Computed values

## Si: the Si(001) surface with 1 B, 2 P and 2 H added, and 2 Si removed, structure 2a97d2
r2SCAN results
energy difference ΔE with respect to the starting configuration: -2.38 eV